With HSEsol, we obtain for AsC2Mn4Si in P-6m2 (remark: not the ground state) a calculated VBM–CBM gap of 0.00 eV.

With PBEsol+DMFT, we obtain for CuF4Ge in C2/c (under 6 GPa pressure) a calculated VBM–CBM gap of 4.38 eV.

Calculations on Al2CoMnNi2Ti2 in P-4m2 with HSE06 hybrid DFT yield a calculated VBM–CBM gap of 0.00 eV.

With r2SCAN meta-GGA, we obtain for LuTe in P63/mmc a calculated VBM–CBM gap of 0.00 eV.

Calculations on MnNbNi2 in I4/mmm with PBEsol+DMFT yield a calculated VBM–CBM gap of 0.00 eV.

Calculations on C3H20Cl2N2O5Pt in P-1 (under 1.5 GPa pressure) with DD-r2SCANH yield a calculated VBM–CBM gap of 5.59 eV.

With DFT (PBEsol), we obtain for AuNi6Pt in P4/mmm (-0.75% (001) biaxial strain) a calculated VBM–CBM gap of 0.00 eV.

Calculations on MnPdPtO6 in P-31c with rev-vdW-DF2 yield a calculated VBM–CBM gap of 0.91 eV.